DFT results

| crystal | symmetry | case | method | remark | result |
|---|---|---|---|---|---|
| Ta2WCN2 | P-6m2 | - | DFT-PBEsol | doubtful | free-carrier plasma energy in the c direction 0.817 eV |
| SrAl2Ga2 | P-3m1 | - | DFT-PBE | doubtful | free-carrier plasma energy in the c direction 3.453 eV; ρλ figure of merit for c-axis transport 29.43 10⁻¹⁶ Ω m² |
| CoAl | P-6m2 | - | DFT-PBE | - | free-carrier plasma energy in the c direction 8.243 eV; orientation-averaged ρλ product 7.916 10⁻¹⁶ Ω m²; resistivity–mean free path product in the basal plane 11.16 10⁻¹⁶ Ω m²; ρλ figure of merit for c-axis transport 5.007 10⁻¹⁶ Ω m² |
| HfVGe2 | R-3m | - | DFT-PBE | - | free-carrier plasma energy in the c direction 3.110 eV; orientation-averaged ρλ product 18.77 10⁻¹⁶ Ω m²; resistivity–mean free path product in the basal plane 18.05 10⁻¹⁶ Ω m²; ρλ figure of merit for c-axis transport 20.39 10⁻¹⁶ Ω m² |
| FeNi2 | I4/mmm | with the lattice vectors of PtNi2 | DFT-PBEsol | - | free-carrier plasma energy in the c direction 5.187 eV; orientation-averaged ρλ product 7.423 10⁻¹⁶ Ω m²; resistivity–mean free path product in the basal plane 6.118 10⁻¹⁶ Ω m²; ρλ figure of merit for c-axis transport 12.94 10⁻¹⁶ Ω m² |
| CoAgAl | P3m1 | - | DFT-PBE | - | free-carrier plasma energy in the c direction 5.493 eV; orientation-averaged ρλ product 10.93 10⁻¹⁶ Ω m²; ρλ figure of merit for c-axis transport 11.85 10⁻¹⁶ Ω m² |
| RhPtCu2 | P4/mmm | on the lattice of RhPtAl2 | DFT-PBEsol | - | free-carrier plasma energy in the c direction 5.854 eV; orientation-averaged ρλ product 7.060 10⁻¹⁶ Ω m²; resistivity–mean free path product in the basal plane 7.393 10⁻¹⁶ Ω m²; ρλ figure of merit for c-axis transport 6.476 10⁻¹⁶ Ω m² |
| FeCo2Ni | P-6m2 | - | DFT-PBEsol | - | free-carrier plasma energy in the c direction 5.016 eV; orientation-averaged ρλ product 6.603 10⁻¹⁶ Ω m²; resistivity–mean free path product in the basal plane 6.103 10⁻¹⁶ Ω m²; ρλ figure of merit for c-axis transport 7.895 10⁻¹⁶ Ω m² |
| Ru2PtNi | P3m1 | - | DFT-PBE | doubtful | free-carrier plasma energy in the c direction 5.344 eV |
| Co3Fe | P-6m2 | - | DFT-PBE | - | free-carrier plasma energy in the c direction 5.395 eV; orientation-averaged ρλ product 7.377 10⁻¹⁶ Ω m²; resistivity–mean free path product in the basal plane 7.477 10⁻¹⁶ Ω m²; ρλ figure of merit for c-axis transport 7.184 10⁻¹⁶ Ω m² |
| CoPtCu | I4mm | - | DFT-PBE | - | free-carrier plasma energy in the c direction 5.565 eV; orientation-averaged ρλ product 7.569 10⁻¹⁶ Ω m²; resistivity–mean free path product in the basal plane 6.779 10⁻¹⁶ Ω m²; ρλ figure of merit for c-axis transport 9.872 10⁻¹⁶ Ω m² |
| CrNbCN | R3m | - | DFT-PBE | - | free-carrier plasma energy in the c direction 3.129 eV; orientation-averaged ρλ product 14.99 10⁻¹⁶ Ω m²; resistivity–mean free path product in the basal plane 12.56 10⁻¹⁶ Ω m²; ρλ figure of merit for c-axis transport 24.45 10⁻¹⁶ Ω m² |
| Co2AlNi | P-6m2 | - | DFT-PBE | - | free-carrier plasma energy in the c direction 4.524 eV; orientation-averaged ρλ product 9.910 10⁻¹⁶ Ω m²; resistivity–mean free path product in the basal plane 8.517 10⁻¹⁶ Ω m²; ρλ figure of merit for c-axis transport 14.73 10⁻¹⁶ Ω m² |
| PtSnSe4 | P-3m1 | - | PBE+D3(BJ) | doubtful | free-carrier plasma energy in the c direction 1.720 eV |
| MnAu2 | I4/mmm | - | DFT-PBEsol | - | free-carrier plasma energy in the c direction 6.198 eV; orientation-averaged ρλ product 11.61 10⁻¹⁶ Ω m²; resistivity–mean free path product in the basal plane 10.90 10⁻¹⁶ Ω m²; ρλ figure of merit for c-axis transport 13.37 10⁻¹⁶ Ω m² |
| CoPtNi | P3m1 | - | DFT-PBEsol | - | free-carrier plasma energy in the c direction 5.443 eV; orientation-averaged ρλ product 5.992 10⁻¹⁶ Ω m²; resistivity–mean free path product in the basal plane 5.064 10⁻¹⁶ Ω m²; ρλ figure of merit for c-axis transport 9.460 10⁻¹⁶ Ω m² |
| PtCoCuAl | P4mm | with the lattice vectors of TiCoCuAl | DFT-PBE | - | free-carrier plasma energy in the c direction 4.569 eV; orientation-averaged ρλ product 9.735 10⁻¹⁶ Ω m²; resistivity–mean free path product in the basal plane 8.152 10⁻¹⁶ Ω m²; ρλ figure of merit for c-axis transport 15.92 10⁻¹⁶ Ω m² |
| Ti2CoCu | P4mm | - | DFT-PBEsol | - | free-carrier plasma energy in the c direction 3.472 eV; orientation-averaged ρλ product 11.13 10⁻¹⁶ Ω m²; resistivity–mean free path product in the basal plane 11.69 10⁻¹⁶ Ω m²; ρλ figure of merit for c-axis transport 10.18 10⁻¹⁶ Ω m² |
| Co2PdNi | P-6m2 | - | DFT-PBE | - | free-carrier plasma energy in the c direction 5.206 eV; orientation-averaged ρλ product 6.941 10⁻¹⁶ Ω m²; resistivity–mean free path product in the basal plane 5.928 10⁻¹⁶ Ω m²; ρλ figure of merit for c-axis transport 10.55 10⁻¹⁶ Ω m² |
| Co2CuAl | P4/mmm | - | DFT-PBEsol | - | free-carrier plasma energy in the c direction 3.718 eV; orientation-averaged ρλ product 8.148 10⁻¹⁶ Ω m²; resistivity–mean free path product in the basal plane 7.309 10⁻¹⁶ Ω m²; ρλ figure of merit for c-axis transport 10.57 10⁻¹⁶ Ω m² |
| RhCo | P-6m2 | - | DFT-PBE | - | free-carrier plasma energy in the c direction 5.565 eV; orientation-averaged ρλ product 5.944 10⁻¹⁶ Ω m²; resistivity–mean free path product in the basal plane 6.028 10⁻¹⁶ Ω m²; νH 0.280; aggregate compressional wave velocity VP 5.912 km s⁻¹; polycrystalline transverse sound velocity 3.268 km s⁻¹ |
| CoCu2Al | R3m | - | DFT-PBEsol | - | free-carrier plasma energy in the c direction 5.118 eV; orientation-averaged ρλ product 9.544 10⁻¹⁶ Ω m²; resistivity–mean free path product in the basal plane 8.612 10⁻¹⁶ Ω m²; ρλ figure of merit for c-axis transport 12.18 10⁻¹⁶ Ω m² |
| NiRhCo2 | R-3m | - | DFT-PBE | - | free-carrier plasma energy in the c direction 5.548 eV; orientation-averaged ρλ product 5.586 10⁻¹⁶ Ω m²; resistivity–mean free path product in the basal plane 5.024 10⁻¹⁶ Ω m²; ρλ figure of merit for c-axis transport 7.195 10⁻¹⁶ Ω m² |
| VSe2 | R3m | - | PBE+D3(BJ) | - | free-carrier plasma energy in the c direction 1.558 eV; orientation-averaged ρλ product 34.87 10⁻¹⁶ Ω m²; resistivity–mean free path product in the basal plane 25.72 10⁻¹⁶ Ω m²; ρλ figure of merit for c-axis transport 121.0 10⁻¹⁶ Ω m² |
| PtFe | I41/amd | - | DFT-PBEsol | - | free-carrier plasma energy in the c direction 5.678 eV; orientation-averaged ρλ product 8.974 10⁻¹⁶ Ω m²; resistivity–mean free path product in the basal plane 9.877 10⁻¹⁶ Ω m²; ρλ figure of merit for c-axis transport 7.586 10⁻¹⁶ Ω m² |
| NiRu2Co | P-6m2 | with the lattice vectors of MoRu2Co | DFT-PBEsol | - | free-carrier plasma energy in the c direction 3.888 eV; orientation-averaged ρλ product 6.725 10⁻¹⁶ Ω m²; resistivity–mean free path product in the basal plane 5.542 10⁻¹⁶ Ω m²; ρλ figure of merit for c-axis transport 11.74 10⁻¹⁶ Ω m² |
| CoPtFe | I4mm | - | DFT-PBE | - | free-carrier plasma energy in the c direction 5.041 eV; orientation-averaged ρλ product 8.305 10⁻¹⁶ Ω m²; resistivity–mean free path product in the basal plane 6.791 10⁻¹⁶ Ω m²; ρλ figure of merit for c-axis transport 14.98 10⁻¹⁶ Ω m² |
| TiAgPt2 | P4/mmm | - | DFT-PBEsol | - | free-carrier plasma energy in the c direction 4.346 eV; orientation-averaged ρλ product 10.91 10⁻¹⁶ Ω m²; resistivity–mean free path product in the basal plane 13.72 10⁻¹⁶ Ω m²; ρλ figure of merit for c-axis transport 7.733 10⁻¹⁶ Ω m² |
| vanadium disulfide | R3m | - | PBE+D3(BJ) | - | free-carrier plasma energy in the c direction 1.598 eV; orientation-averaged ρλ product 24.76 10⁻¹⁶ Ω m²; resistivity–mean free path product in the basal plane 18.00 10⁻¹⁶ Ω m²; ρλ figure of merit for c-axis transport 99.74 10⁻¹⁶ Ω m² |
| NiPt | P-3m1 | - | DFT-PBEsol | - | free-carrier plasma energy in the c direction 5.756 eV; orientation-averaged ρλ product 5.322 10⁻¹⁶ Ω m²; resistivity–mean free path product in the basal plane 5.184 10⁻¹⁶ Ω m²; ρλ figure of merit for c-axis transport 5.622 10⁻¹⁶ Ω m² |
| MnFe3 | P4/mmm | - | DFT-PBEsol | - | free-carrier plasma energy in the c direction 5.075 eV; orientation-averaged ρλ product 7.207 10⁻¹⁶ Ω m²; resistivity–mean free path product in the basal plane 6.983 10⁻¹⁶ Ω m²; ρλ figure of merit for c-axis transport 7.701 10⁻¹⁶ Ω m² |
| Ni2PtPd | P4/mmm | - | DFT-PBE | - | free-carrier plasma energy in the c direction 5.858 eV; orientation-averaged ρλ product 5.674 10⁻¹⁶ Ω m²; resistivity–mean free path product in the basal plane 5.276 10⁻¹⁶ Ω m²; ρλ figure of merit for c-axis transport 6.684 10⁻¹⁶ Ω m² |